Computed values

When the (11-20) surface of BaSrNCl in R3m (11.8 Å film) is calculated with r²SCAN, the E<sub>vac</sub> − E<sub>CBM</sub> is 1.08 eV.
When Zn<sub>3</sub>MgSeTe<sub>3</sub>(010) surface in Cm, No. 8 (film 4.3 angstroms in thickness) is calculated with PBEsol, the E<sub>vac</sub> − E<sub>CBM</sub> is 3.04 eV.
When RhFeS<sub>4</sub>(010) surface in P2<sub>1</sub>/c, No. 14 (film 11.0 angstroms in thickness) is calculated with r²SCAN, the E<sub>vac</sub> − E<sub>CBM</sub> is 4.73 eV.
We ran HISS on TlLu<sub>2</sub>F<sub>7</sub>(100) surface in Cmmm, No. 65 (film 6.9 angstroms in thickness) and found that its E<sub>vac</sub> − E<sub>CBM</sub> is 2.10 eV.
When Pb<sub>2</sub>SeTe(110) surface in Pmn2<sub>1</sub>, No. 31 (film 12.6 angstroms in thickness) is calculated with HLE16, the E<sub>vac</sub> − E<sub>CBM</sub> is 4.34 eV.
We ran HISS on CdSiPAs(010) surface in Cc, No. 9 (film 12.2 angstroms in thickness) and found that its E<sub>vac</sub> − E<sub>CBM</sub> is 4.12 eV.
When Pb<sub>5</sub>Se<sub>3</sub>Te<sub>2</sub>(010) surface in Immm, No. 71 (film 12.5 angstroms in thickness) is calculated with PBEsol, the E<sub>vac</sub> − E<sub>CBM</sub> is 3.72 eV.
When the (010) surface of TiGa2F8 in C2/m (6.9 Å film) is calculated with PBEsol, the E<sub>vac</sub> − E<sub>CBM</sub> is 4.47 eV.
We ran rVV10 on a two-dimensional crystal of ZrHfS<sub>2</sub>Se<sub>2</sub> in C2/m, No. 12 (1L nanosheet) and found that its E<sub>vac</sub> − E<sub>CBM</sub> is 5.24 eV.
When B8 BaO(11-20) surface (film 15.0 angstroms in thickness) is calculated with HSE06, the E<sub>vac</sub> − E<sub>CBM</sub> is 0.70 eV. Measurements on BaO (Fm-3m) find an electron affinity of 1 eV (single crystal, approximate value, optical).
We ran r²SCAN on a two-dimensional crystal of Zr<sub>2</sub>Hf<sub>3</sub>S<sub>4</sub>Se<sub>6</sub> and found that its E<sub>vac</sub> − E<sub>CBM</sub> is 5.09 eV.
We ran HSE06 on TiSe<sub>2</sub>(001) surface in Fd-3m, No. 227 (film 5.0 angstroms in thickness) and found that its E<sub>vac</sub> − E<sub>CBM</sub> is 4.80 eV.
When the (010) surface of Sc2InN3 in C2/c (14.4 Å film) is calculated with HSE06, the E<sub>vac</sub> − E<sub>CBM</sub> is 3.23 eV.
We ran HSEsol on BiCuSF<sub>2</sub>(100) surface in Cmcm, No. 63 (film 5.8 angstroms in thickness) and found that its E<sub>vac</sub> − E<sub>CBM</sub> is 3.73 eV.
We ran SCAN+rVV10 on Cu<sub>2</sub>MgSiSSe<sub>3</sub>(010) surface in Cm, No. 8 (film 7.9 angstroms in thickness) and found that its E<sub>vac</sub> − E<sub>CBM</sub> is 3.73 eV.
When Ag<sub>2</sub>GeS<sub>2</sub>Te(010) surface in Imm2, No. 44 (film 5.9 angstroms in thickness) is calculated with PBEsol, the E<sub>vac</sub> − E<sub>CBM</sub> is 4.64 eV.
We ran HSE06 on a sheet of Sn4Ge4Se5Te3 in Pm (2 layers) (remark: doubtful) and found that its E<sub>vac</sub> − E<sub>CBM</sub> is 3.71 eV.
We ran HSE06 on ZnHg<sub>3</sub>CdTe<sub>5</sub>(11-20) surface in R3m, No. 160 (film 6.8 angstroms in thickness) and found that its E<sub>vac</sub> − E<sub>CBM</sub> is 3.75 eV.
When Al<sub>2</sub>Ga<sub>2</sub>P<sub>3</sub>As(11-20) surface in P3m1, No. 156 (film 3.9 angstroms in thickness) is calculated with HISS+SOC, the E<sub>vac</sub> − E<sub>CBM</sub> is 3.51 eV.
We ran r2SCAN+rVV10 on a two-dimensional crystal of Ga<sub>2</sub>TeSe in Pnma, No. 62 (1L nanosheet) and found that its E<sub>vac</sub> − E<sub>CBM</sub> is 3.82 eV.
When Te at the P position (Te<sub>P</sub>) in a sheet of AlLiP<sub>2</sub>S<sub>6</sub> (substituted fraction x = 1/8) is calculated with r²SCAN, the E<sub>vac</sub> − E<sub>CBM</sub> is 5.09 eV.
When a two-dimensional crystal of HgPF<sub>6</sub>Br in P1, No. 1 (1L nanosheet) is calculated with HSE12+SOC (remark: doubtful), the E<sub>vac</sub> − E<sub>CBM</sub> is 7.09 eV.
We ran PBEsol on Na<sub>2</sub>HOBr(010) surface in P2<sub>1</sub>/m, No. 11 (film 7.4 angstroms in thickness) and found that its E<sub>vac</sub> − E<sub>CBM</sub> is 2.08 eV.
When CsBr<sub>3</sub>(11-20) surface in R-3m, No. 166 (film 9.6 angstroms in thickness) is calculated with HSE06, the E<sub>vac</sub> − E<sub>CBM</sub> is 4.00 eV.
When SrPo(001) surface in Fm-3m, No. 225 (film 10.1 angstroms in thickness) is calculated with v2-sregTM, the E<sub>vac</sub> − E<sub>CBM</sub> is 2.57 eV.
When SnCdPbTe<sub>3</sub>(010) surface in Imm2, No. 44 (film 9.4 angstroms in thickness) is calculated with BEEF-vdW, the E<sub>vac</sub> − E<sub>CBM</sub> is 4.35 eV.
When ZrLa<sub>2</sub>CaO<sub>6</sub>(11-20) surface in R-3, No. 148 (film 6.0 angstroms in thickness) is calculated with LDA, the E<sub>vac</sub> − E<sub>CBM</sub> is 2.22 eV.
We ran HSE06 on PdNa<sub>2</sub>H<sub>4</sub>(100) surface in I4/mmm, No. 139 (film 13.1 angstroms in thickness) and found that its E<sub>vac</sub> − E<sub>CBM</sub> is 3.12 eV.
When AlP<sub>3</sub>(0001) surface in R-3m, No. 166 (film 9.1 angstroms in thickness) is calculated with r2SCAN+rVV10, the E<sub>vac</sub> − E<sub>CBM</sub> is 5.11 eV.
When KCl<sub>2</sub>(010) surface in C2/m, No. 12 (film 10.8 angstroms in thickness) is calculated with HSE12, the E<sub>vac</sub> − E<sub>CBM</sub> is 2.87 eV.
When a two-dimensional crystal of SnP<sub>2</sub>O<sub>6</sub>F<sub>2</sub> in P-3, No. 147 (2L) is calculated with r²SCAN, the E<sub>vac</sub> − E<sub>CBM</sub> is 3.43 eV.
When a film, in (110) orientation, of Pb<sub>3</sub>S<sub>2</sub>I<sub>2</sub> (ca. 12 Å thick, in the ordered crystal's own setting, outermost Pb sites occupied by Sr) is calculated with HSE06, the E<sub>vac</sub> − E<sub>CBM</sub> is 3.68 eV.